First-principles data

BaTa4C6 (P4/mmm) | DFT (r2SCAN) | DOS within ~0.4 eV of E_F 0.489 states/eV per atom
Sr3Bi2Se6 (R-3m), under uniaxial strain of -2.4% in the [1-100] direction | HSE06+D3(BJ) | theoretical VBM–CBM gap 1.3 eV
CoCu3Al6 (P3m1) | PET-OMat-S (machine-learned potential) | elastic modulus C44 63.73 GPa | Hill-averaged Poisson ratio 0.248 | longitudinal acoustic velocity (polycrystalline average) 6.543 km/s | v_t (polycrystal) 3.785 km/s | θ_D from the mean sound velocity 513.0 K
C3H5N3O8 (Cmc21) | rVV10 (remark: doubtful) | hole effective mass m_h* harmonically averaged over directions 7.573 m₀
BaMoSe3 (Pm-3m) | HSE12 | theoretical VBM–CBM gap 0.0 eV
Pd2NiGa (P4/mmm) | DFT (PBEsol) | incompressibility 189 GPa
Zr2TiCo2Si3 (Cmc21), under biaxial strain of -1% in the (001) plane | BEEF-vdW | theoretical VBM–CBM gap 0.0 eV
PbHg2Zn3Se6 (Pmm2) | DFT (PBEsol) | formation energy -0.4 eV atom⁻¹
CdInGaGeN4 (I-4), under uniaxial strain of -2% in the [100] direction | LAK | hole effective mass m_h* harmonically averaged over directions 0.379 m₀
MgZnW2O8 (P2) | rSCAN (remark: doubtful) | hole effective mass m_h* harmonically averaged over directions 2.299 m₀
NbLi7 (Fm-3m) | DFT (PBEsol) (remark: doubtful: the cell is unstable against strain in DFT) | incompressibility 23 GPa
Na4MgSi2Se6 (C2), -3% uniaxial deformation along [100], cell otherwise fixed | LAK | conduction-band effective mass 0.81 m₀
HfSnS4 (C2/m) | r2SCAN+D3(BJ) | theoretical VBM–CBM gap 0.5 eV
Hg3Zn3S4Se2 (P3m1) | B3PW91 | theoretical VBM–CBM gap 1.1 eV
FePdS2 (P-6m2), under uniaxial strain of -3% in the [0001] direction | MACE-MPA-0 (machine-learned potential) | elastic strain energy 11.20 meV per atom | σ_uniaxial (tensile > 0) -7.766 GPa
CsMnVF6 (P-31m) | BEEF-vdW | net spin moment 0.8 μB per atom